Calculated properties

When Heᵢ diffusion in tungsten (space group #229) is calculated with r2SCAN meta-GGA (remark: not checked against measurements), the migration barrier for diffusion in three dimensions (without zero-point energy) is 0.08 eV and the migration barrier for diffusion in three dimensions (with zero-point energy) is 0.07 eV.